First-principles data

According to DFT-HSE06, the O-site F dopant in low-density a-InGaZnO4 (5.53 g/cc) (oxygen site, original nearest neighbors: Ga 1.90 Å, In 2.25 Å, In 2.25 Å, In 2.32 Å) (remark: a learned potential made the glass; not checked against measurements; one site in one model) has a Fermi level, counted upwards from the conduction band minimum, at which the ion takes two electrons and parts into a neutral O vacancy and a distant ion (charge +1) of -0.34 eV. At the DD-PBE0 level, F on O's site in amorphous Ga-Zn oxide (Ga:Zn = 2:1) (at an O site originally bonded to Ga at 1.84 Å, Ga at 1.86 Å, Ga at 1.89 Å) (remark: a learned potential made the glass; not checked against measurements; one site in one model; a lower form exists) shows a Fermi level, counted upwards from the conduction band minimum, at which the ion takes two electrons and parts into a neutral O vacancy and a distant ion (charge +1) of -0.27 eV. According to DFT-r2SCAN, F on O's site in amorphous Ga-Zn oxide (Ga:Zn = 5:1) (at an O site originally bonded to Ga at 1.81 Å, Ga at 1.87 Å, Ga at 1.96 Å) (remark: a learned potential made the glass; not checked against measurements; one site in one model) has a Fermi level, counted upwards from the conduction band minimum, at which the ion takes two electrons and parts into a neutral O vacancy and a distant ion (charge +1) of 0.08 eV. At the DFT-HSE06 level, Cl on O's site in amorphous In-Ga-Zn oxide (In:Ga:Zn = 2:3:1) (at an O site originally bonded to Ga at 1.83 Å, In at 2.01 Å, In at 2.33 Å) (remark: a learned potential made the glass; not checked against measurements; one site in one model) shows a Fermi level, counted upwards from the conduction band minimum, at which the ion takes two electrons and parts into a neutral O vacancy and a distant ion (charge +1) of -0.36 eV.